Simulation summary

Calculations on Ca2Ni6As5 (space group I4/mmm, #139) with DFT-r2SCAN yield a states at the Fermi level per eV per atom of its element (Ca 3d) of 0.32, a states at the Fermi level per eV per atom of its element (Ni 3d) of 0.80, a states at the Fermi level per eV per atom of its element (As 4s) of 0.040 and a states at the Fermi level per eV per atom of its element (As 4p) of 0.39.
With DFT-r2SCAN, we obtain for Co3Pt (space group I4/mmm) a sizes of spin moments (with spin-orbit coupling, Co) of 2.08 μB, a sizes of spin moments (with spin-orbit coupling, Pt) of 0.36 μB and a net spin moment (with spin-orbit coupling) of 6.24 μB per formula unit.
Calculations on NdPdCd2 (space group Cmcm, #63) with DFT-r2SCAN (remark: 4f levels left out) yield a computed band gap of 0.00 eV.
Calculations on Mg14CoMnO16 (space group Pmmm, #47) with r²SCAN+U yield a quadrupole coupling size (Mn) of 14.6 MHz and a highest NQR line (Mn) of 4.36 MHz.